Simulation summary

r2SCAN+rVV10 predicts that RbUO3I [P2_1/m, monoclinic] has a formation energy of -2.75 eV per atom.
r2SCAN meta-GGA predicts that ZrCrP [P4/nmm, tetragonal] has a formation energy of -1.00 eV per atom.
r2SCAN meta-GGA predicts that LaPdBeN [P4/nmm] has a formation energy of -1.14 eV per atom.
r2SCAN meta-GGA predicts that Hf2TiPd2Al5 [P4/mbm] has a formation energy of -0.60 eV per atom.